First-principles data

formula, theory, remark, adatom-surface atom exchange rate per path at 25 °C [s⁻¹], adatom-surface atom exchange rate per path at 100 °C [s⁻¹], adatom-surface atom exchange rate per path at 250 °C [s⁻¹], adatom-surface atom exchange rate per path at 400 °C [s⁻¹]
a single Ni adatom on Cu(110) under 1.5% of biaxial tension, transition-state theory on PBEsol with r2SCAN+rVV10's prefactor, "not checked against measurements; the adatom is metastable, as it's lower once it enters or rearranges the surface; the prefactor is assumed, and may be tenfold off", 770000, 1.6e+07, 5e+08, 3.4e+09
a single Cu adatom on Al(111) with Sn in a quarter of its top layer, transition-state theory on r2SCAN+rVV10, "not checked against measurements; the adatom is metastable, as it's lower once it enters or rearranges the surface; the added element's arrangement is assumed; the prefactor is assumed, and may be tenfold off", 770000, 1.7e+07, 5.8e+08, 4.1e+09
a single Ir adatom on Au(111) under 3% of biaxial compression, transition-state theory on r2SCAN+rVV10, "not checked against measurements; functionals disagree on its spin; the prefactor is assumed, and may be tenfold off", 130, 15000, 3.7e+06, 7.6e+07